DFT results

| formula | system | method | d_min(Al-Ir) [Å] | Bader charge on the aluminum solute [e] | normal expansion relative to the clean grain boundary [Å] |
|---|---|---|---|---|---|
| Al-decorated Σ5 (310)[001] symmetric tilt GB in face-centred cubic Ir | occupying Ir lattice sites, 1.07 solutes per nm² | DFT (r2SCAN) | 2.44 | 2.28 | -0.02 |